Computed values

Ag2HgGeSe4 (I-42m, No. 121)
functional: DFT (r2SCAN)
density: 6.28 g/cm³
energy above competing phases: 8 meV/atom
cohesive energy: 2.77 eV/atom

Sr5Si2N6 (C2/c, No. 15)
functional: DFT (r2SCAN)
density: 4.45 g/cm³
energy above competing phases: -57 meV/atom
cohesive energy: 4.82 eV/atom

Ti6PtSb (Pm-3)
functional: DFT (r2SCAN)
density: 7.52 g/cm³
energy above competing phases: 7 meV/atom
cohesive energy: 5.09 eV/atom
states at Fermi level: 0.76 per eV per atom

AgCd2InS4 (Pmn21)
functional: r2SCAN+rVV10
density: 4.85 g/cm³
energy above competing phases: 4 meV/atom
cohesive energy: 3.27 eV/atom

Cs2Al2O(PO4)2 (P-1, No. 2)
functional: DFT (r2SCAN)
density: 3.48 g/cm³
energy above competing phases: -41 meV/atom
cohesive energy: 5.52 eV/atom
measured: Cs2Al2O(PO4)2 (triclinic): density = 3.502 g/cm³ (single crystal, calculated from X-ray cell)

ADP (NH6PO4) (I-42d, No. 122)
functional: DFT (r2SCAN)
density: 1.84 g/cm³
energy above competing phases: 6 meV/atom
cohesive energy: 4.06 eV/atom
measured: density = 1.8 g/cm³ (tetragonal, single crystal, 293 K)

DyFe4Si2 (Pnnm, No. 58), treated as non-magnetic
functional: DFT (r2SCAN)
density: 8.12 g/cm³
states at Fermi level: 1.435 per eV per atom

BiIn2Se4I (Pnma, No. 62)
functional: r2SCAN+rVV10
density: 6.19 g/cm³
energy above competing phases: -1 meV/atom
cohesive energy: 3.12 eV/atom

Ca3As2P (P-62m, No. 189)
functional: DFT (r2SCAN)
density: 3.26 g/cm³
energy above competing phases: -1 meV/atom
cohesive energy: 3.85 eV/atom

Hf2TaSi2 (P4/mbm, No. 127)
functional: DFT (r2SCAN)
density: 11.54 g/cm³
energy above competing phases: -27 meV/atom
cohesive energy: 6.84 eV/atom
states at Fermi level: 0.31 per eV per atom

Bi2Sn3Se6 (C2/m, No. 12), treated as non-magnetic
functional: optB86b-vdW
density: 6.66 g/cm³
states at Fermi level: 0.009 per eV per atom
measured: Bi2Sn3Se6 (cubic, Fm-3m): density = 6.5578 g/cm³ (calculated from X-ray cell)

Ru3Al2Si4 (Cmcm, No. 63)
functional: DFT (r2SCAN)
density: 6.19 g/cm³
energy above competing phases: 46 meV/atom
cohesive energy: 5.56 eV/atom
states at Fermi level: 0.18 per eV per atom

AgMg2AlSe4 (Pmn2_1, No. 31)
functional: DFT (r2SCAN)
density: 4.06 g/cm³
energy above competing phases: -1 meV/atom
cohesive energy: 3.61 eV/atom

W2Fe3Si (P6_3/mmc, No. 194)
functional: DFT (r2SCAN)
density: 12.38 g/cm³
energy above competing phases: -11 meV/atom
cohesive energy: 5.93 eV/atom
states at Fermi level: 0.52 per eV per atom

LiCuF2 (R-3m)
functional: DFT (r2SCAN)
density: 4.35 g/cm³
energy above competing phases: 51 meV/atom
cohesive energy: 4.03 eV/atom

Ca2Ta2O7 (Cmcm, No. 63)
functional: DFT (r2SCAN)
density: 6.26 g/cm³
energy above competing phases: 36 meV/atom
cohesive energy: 6.92 eV/atom